r2SCAN run on Ga4C2SSe in I-4 (remark: doubtful: two programs disagree under PBEsol) finished: Hill-averaged Poisson ratio = 0.244
r2SCAN run on Ti6PdAu in Pm-3 finished: Hill-averaged Poisson ratio = 0.329, polycrystalline longitudinal elastic wave velocity vl = 5.455 km s⁻¹, vt (polycrystal) = 2.752 km s⁻¹, θD from elastic constants = 362.5 K
PBEsol run on V6CuPd in Pm-3 finished: Hill-averaged Poisson ratio = 0.310, polycrystalline longitudinal elastic wave velocity vl = 6.567 km s⁻¹, vt (polycrystal) = 3.443 km s⁻¹, θD from elastic constants = 487.7 K
PBEsol run on PtNiAl2 in Cm finished: Hill-averaged Poisson ratio = 0.340, polycrystalline longitudinal elastic wave velocity vl = 5.207 km s⁻¹, vt (polycrystal) = 2.563 km s⁻¹, θD from elastic constants = 361.3 K
vdW-DF2 run on HfAu3S4 in P-43m finished: Hill-averaged Poisson ratio = 0.358, polycrystalline longitudinal elastic wave velocity vl = 2.371 km s⁻¹, vt (polycrystal) = 1.114 km s⁻¹, θD from elastic constants = 119.2 K
PBEsol run on La2AgSi in Pmmm finished: Hill-averaged Poisson ratio = 0.338, polycrystalline longitudinal elastic wave velocity vl = 3.647 km s⁻¹, vt (polycrystal) = 1.803 km s⁻¹, θD from elastic constants = 205.8 K
LDA run on Fr2KLuI6 in Fm-3m finished: Hill-averaged Poisson ratio = 0.353
PBEsol run on K3TeO4Cl in P-43m finished: Hill-averaged Poisson ratio = 0.285, polycrystalline longitudinal elastic wave velocity vl = 3.766 km s⁻¹, vt (polycrystal) = 2.064 km s⁻¹, θD from elastic constants = 242.0 K
PBEsol run on TiPdSi in F-43m finished: Hill-averaged Poisson ratio = 0.327, polycrystalline longitudinal elastic wave velocity vl = 6.279 km s⁻¹, vt (polycrystal) = 3.184 km s⁻¹, θD from elastic constants = 418.7 K
HSEsol run on Ba2FeInO6 in Fm-3m (remark: not the ground state) finished: Hill-averaged Poisson ratio = 0.256, polycrystalline longitudinal elastic wave velocity vl = 6.365 km s⁻¹, vt (polycrystal) = 3.643 km s⁻¹, θD from elastic constants = 517.1 K
PBEsol run on CsNaTa2O6 in Fm-3m finished: Hill-averaged Poisson ratio = 0.243, polycrystalline longitudinal elastic wave velocity vl = 6.850 km s⁻¹, vt (polycrystal) = 3.992 km s⁻¹, θD from elastic constants = 559.5 K
PBEsol run on K2PtCl6-type Rb2TiCl6 finished: Hill-averaged Poisson ratio = 0.273, polycrystalline longitudinal elastic wave velocity vl = 2.840 km s⁻¹, vt (polycrystal) = 1.586 km s⁻¹, θD from elastic constants = 175.5 K
PET-OMAD-S (machine-learned potential) run on rock-salt CaTe finished: Hill-averaged Poisson ratio = 0.246, polycrystalline longitudinal elastic wave velocity vl = 4.128 km s⁻¹, vt (polycrystal) = 2.395 km s⁻¹, θD from elastic constants = 251.5 K
PBEsol run on RhPtAl2 in Cmmm finished: Hill-averaged Poisson ratio = 0.341, polycrystalline longitudinal elastic wave velocity vl = 5.369 km s⁻¹, vt (polycrystal) = 2.639 km s⁻¹, θD from elastic constants = 368.4 K
PBEsol run on Sr2IrZn in Amm2 finished: Hill-averaged Poisson ratio = 0.275, polycrystalline longitudinal elastic wave velocity vl = 3.199 km s⁻¹, vt (polycrystal) = 1.782 km s⁻¹, θD from elastic constants = 197.4 K
PBEsol run on CaGeF6 in Fm-3m finished: Hill-averaged Poisson ratio = 0.320
PBEsol run on LaYCu2 in Amm2 finished: Hill-averaged Poisson ratio = 0.381, polycrystalline longitudinal elastic wave velocity vl = 3.560 km s⁻¹, vt (polycrystal) = 1.561 km s⁻¹, θD from elastic constants = 186.5 K
PBEsol run on BaZn2GeGa in I4mm finished: Hill-averaged Poisson ratio = 0.227, polycrystalline longitudinal elastic wave velocity vl = 4.139 km s⁻¹, vt (polycrystal) = 2.460 km s⁻¹, θD from elastic constants = 294.2 K
HISS run on In3BN4 in P-43m finished: Hill-averaged Poisson ratio = 0.290, polycrystalline longitudinal elastic wave velocity vl = 6.834 km s⁻¹, vt (polycrystal) = 3.716 km s⁻¹, θD from elastic constants = 537.1 K
PET-OMAD-S (machine-learned potential) run on rock-salt BaTe in Fm-3m finished: Hill-averaged Poisson ratio = 0.278, polycrystalline longitudinal elastic wave velocity vl = 3.114 km s⁻¹, vt (polycrystal) = 1.728 km s⁻¹, θD from elastic constants = 165.0 K
PBEsol run on TaSi in P2_13 finished: Hill-averaged Poisson ratio = 0.281, polycrystalline longitudinal elastic wave velocity vl = 5.581 km s⁻¹, vt (polycrystal) = 3.082 km s⁻¹, θD from elastic constants = 409.1 K
r2SCAN run on cubic Laves phase TaCr2 finished: Hill-averaged Poisson ratio = 0.364, polycrystalline longitudinal elastic wave velocity vl = 5.632 km s⁻¹, vt (polycrystal) = 2.600 km s⁻¹, θD from elastic constants = 365.5 K
PBEsol run on La2ZnIn in Pmm2 finished: Hill-averaged Poisson ratio = 0.273, polycrystalline longitudinal elastic wave velocity vl = 3.057 km s⁻¹, vt (polycrystal) = 1.710 km s⁻¹, θD from elastic constants = 189.9 K
rigid-ion Morse (force field) run on Ca3SiO5 in P-43m finished: Hill-averaged Poisson ratio = 0.345, polycrystalline longitudinal elastic wave velocity vl = 6.978 km s⁻¹, vt (polycrystal) = 3.397 km s⁻¹, θD from elastic constants = 471.9 K
optPBE-vdW run on Ti3InB in Pm-3m finished: Hill-averaged Poisson ratio = 0.208, polycrystalline longitudinal elastic wave velocity vl = 6.647 km s⁻¹, vt (polycrystal) = 4.034 km s⁻¹, θD from elastic constants = 522.8 K
PET-OMAD-S (machine-learned potential) run on L12 Pd3Sn in Pm-3m finished: Hill-averaged Poisson ratio = 0.333, polycrystalline longitudinal elastic wave velocity vl = 4.678 km s⁻¹, vt (polycrystal) = 2.340 km s⁻¹, θD from elastic constants = 312.3 K
PBEsol run on Cs2AgRhF6 in Fm-3m finished: Hill-averaged Poisson ratio = 0.358, polycrystalline longitudinal elastic wave velocity vl = 3.570 km s⁻¹, vt (polycrystal) = 1.679 km s⁻¹, θD from elastic constants = 219.2 K
HSE06 run on LiMgPtAs in F-43m finished: Hill-averaged Poisson ratio = 0.378
LDA run on RbSrIrH6 in F-43m finished: Hill-averaged Poisson ratio = 0.312, polycrystalline longitudinal elastic wave velocity vl = 3.490 km s⁻¹, vt (polycrystal) = 1.823 km s⁻¹, θD from elastic constants = 258.2 K
HSE06 run on Zr3GaC in Pm-3m finished: Hill-averaged Poisson ratio = 0.256, polycrystalline longitudinal elastic wave velocity vl = 6.338 km s⁻¹, vt (polycrystal) = 3.632 km s⁻¹, θD from elastic constants = 458.1 K
PBEsol run on PdNiInSn in F-43m finished: Hill-averaged Poisson ratio = 0.415, polycrystalline longitudinal elastic wave velocity vl = 3.995 km s⁻¹, vt (polycrystal) = 1.521 km s⁻¹, θD from elastic constants = 201.8 K
HSE03 run on Sc6Al2O in Fm-3m finished: Hill-averaged Poisson ratio = 0.244, polycrystalline longitudinal elastic wave velocity vl = 6.823 km s⁻¹, vt (polycrystal) = 3.970 km s⁻¹, θD from elastic constants = 489.7 K